c-elemental silicon, iron at an interstitial site paired with a tin substitutional, charge +1, spin 3/2, about C2v symmetry, nucleus: Sn with 4 Si at 2.53 to 2.61 Å and 1 Fe at 2.76 Å, part of the defect, 2.76 Å from the atom with the most spin by DD-PBE0 on HSE06 geometries -> site spin magnetisation (Voronoi-cell integration) 0.061 electrons
beta-trisilicon tetranitride, carbon at an interstitial site, charge +1, spin 1/2, about C1 symmetry, nucleus: Si with 3 N at 1.71 to 1.74 Å and 1 C at 1.82 Å, 1.82 Å from the atom with the most spin by HSE06 -> site spin magnetisation (Voronoi-cell integration) 0.010 electrons, PAW-sphere s spin population of the atom -0.005 electrons, spin-up minus spin-down p occupation in the atom's PAW sphere -0.008 electrons, d-orbital spin population in the atom's PAW sphere 0.007 electrons
4H-carborundum, chromium substituting for silicon, 4H polytype, charge -2, spin 2, on the quasi-cubic site of Si, about C3v symmetry, nucleus: Si with 4 C at 1.81 to 1.90 Å, 3.08 Å from the atom with the most spin, mean of 6 alike by r²SCAN on HSE06 geometries -> site spin magnetisation (Voronoi-cell integration) 0.039 electrons
alpha-quartz SiO2 in P3221, P on Si's site next to a vacancy of Si, charge 0, spin 1/2, about C1 symmetry, nucleus: P with 4 O at 1.45 to 1.58 Å, part of the defect, 3.87 Å from the atom with the most spin by r²SCAN on HSE06 geometries -> site spin magnetisation (Voronoi-cell integration) 0.000 electrons
baddeleyite-type hafnium(IV) oxide, hafnium vacancy defect paired with silicon substituting for hafnium, charge -3, spin 1/2, about C1 symmetry, nucleus: Hf with 7 O at 2.02 to 2.26 Å, 3.65 Å from the atom with the most spin by HSE06 -> site spin magnetisation (Voronoi-cell integration) 0.000 electrons